DFT results

6R-TaS2 (R3m), Mo substituting for Ta (site 1 of 2), 1 in 8 by rVV10 (remark: doubtful: the cells may differ in a second way, such as a distortion that only some of them made, so their differences needn't come from the stated change) → N(E) within ~0.4 eV of EF 0.591 states/eV per atom
orthorhombic beryllium silicon nitride, substitutional vanadium on the Si site, 1/8 substitution by SOGGA → substitution energy 2.58 eV
orthorhombic Sr2ZnAsBi (Cmc21) by GGA-PBEsol → ΔHf -0.83 eV per atom
RhPt4Cu7 (P-3m1) by AM05 → N(E) within ~0.4 eV of EF 0.569 states/eV per atom
triclinic NaAuPbSe2 (P-1), neutral interstitial Se (Se(i)), 30-site supercell, all Δμ = 0 relative to the elemental phases by SCAN+rVV10 (remark: doubtful: it includes the strain energy of another functional's geometry) → defect formation energy 0.82 eV
Pt2Pd2Sn, (100) slab, thickness ≈ 9 Å, indexed as {100} in the underlying tetragonal cell, Co substituted for the outermost Pd by HSE (remark: doubtful) → workfunction 4.36 eV
monoclinic PdAgS4 (P2/c), (0 1 0) slab, t_film = 11.6 Å by vdW-DF-cx (remark: doubtful: it includes the strain energy of another functional's geometry) → surface energy γ 0.45 J m⁻²
cinnabar (mercuric sulfide) (P3221), substitutional Ge on the S site (Ge(S)), 1/12 substitution by HSE06+D3(BJ) → calculated HOMO-LUMO energy gap ΔEHL 0.850 eV
orthorhombic Ni4CuRhAl8 (Cmmm) by PET-OMat-S (machine-learned potential) → VRH shear modulus G 28.86 GPa, Hill-averaged Young's modulus 79.46 GPa, highest zone-center phonon frequency of the computed cell 351.3 1/cm, E_mix (ref. Ni2CuAl4 and Ni2RhAl4, both I4/mmm) 9.762 meV atom⁻¹, ν (Hill average) 0.377, polycrystalline longitudinal elastic wave velocity vl 5.259 km s⁻¹
hexagonal Zr3Ni4Si2 (P-62m), (10-10) slab, t_film = 16.3 Å by r²SCAN+rVV10 → N(E) within ~0.2 eV of EF 0.900 states/eV per atom
ZrRhCuIn (F-43m), (110) surface, 9.1 Å film by PET-OMAD-S (machine-learned potential) → surface energy γ 1.47 J m⁻²
Zn2Cr3GaSe8 (R-3m) by PBEsol+DMFT (remark: not the ground state) → max. long-lived d moment (PM state) 3.231 μ_B, largest instantaneous d-shell moment m_inst 3.431 μ_B
triclinic KCN6O2 (P-1), substitutional P on the C site (P(C)), 1/4 substitution by r²SCAN → calculated HOMO-LUMO energy gap ΔEHL 0.790 eV
triclinic Ba8SrPt4 (P-1), neutral Ba vacancy (V(Ba)) (site 1 of 4), supercell of 26 atoms by GGA-PBEsol → N(E) within ~0.4 eV of EF 0.703 states/eV per atom
ZrNi4In (F-43m), Al substituting for In, 1 in 4 by GGA-PBEsol → substitution energy -0.54 eV
U2Ru2Sn (P4/mbm), (100) surface, 3.7 Å film by r²SCAN+SOC (remark: doubtful: it includes the strain energy of another functional's geometry) → surface energy γ 1.80 J m⁻²